gas-phase ligand-exchange reaction Al(CH$_{3}$)$_{2}$Cl + SiH(CH$_{3}$)$_{3}$ → AlH(CH$_{3}$)$_{2}$ + SiCl(CH$_{3}$)$_{3}$ by transition-state theory with Eckart tunneling on ωB97M-V//ωB97X-D3(BJ) (remark: not checked against measurements) → log10 of the per-collision reaction probability at 100 °C in the high-pressure limit -15.6, log10 of the per-collision reaction probability at 200 °C in the high-pressure limit -13.6, log10 of the per-collision reaction probability at 300 °C in the high-pressure limit -12.3, log10 of the per-collision reaction probability at 400 °C in the high-pressure limit -11.3